Computed values

GaAlNP [Pmm2]; SevenNet-0 (machine-learned potential) (remark: without LO-TO splitting); top optical phonon: 527 cm-1
Ta4Co7Cu [C2/m], biaxially strained by -0.5% in the (100) plane; AM05; volume: 12.2 Å³/atom
Na2Li6MnO6 [P63cm]; PBE+U; net moment: 0.00 μB/atom
KSrCO3F [P-6m2], +3% uniaxial strain along [0001]; DFT-PBEsol; mean electron mass: 0.61 m_e